HfZrCrMn$_{3}$ (space group R3m); SevenNet-0 (machine-learned potential); volume 14.5 Å³/atom
Ba2MgAl7 (space group P-4m2), Ag substituting for Mg, 1 in 4; r²SCAN; density of states within about 0.4 eV of the Fermi level 0.291 states/eV per atom
ZnBi$_{2}$F$_{12}$ (space group P$\bar{1}$), two-dimensional crystal, 1 layer; LDA; electron affinity 8.55 eV
Y$_{3}$RhAl$_{3}$Ge$_{2}$ (space group P$\bar{6}$2m); r²SCAN; volume 19.7 Å³/atom